- Mg solute at the CSL-matched Mo(110)‖Ti(0001) interface, preferred site, one solute per 1.05 nm², interface cell of 15:14 surface cells, relative rotation 0.4°, strain applied to Ti 1.4% and -0.6%: r2SCAN meta-GGA (remark: an idealized interface, with no sites tried inside the Ti; the partner has distorted; a lower, rearranged form isn't counted) d$_{min}$(Mg-Mo) at the Mg solute 2.78 Å, d$_{min}$(Mg-Ti) at the Mg solute 2.84 Å, volume of the Voronoi polyhedron around the Mg solute 17.1 Å^3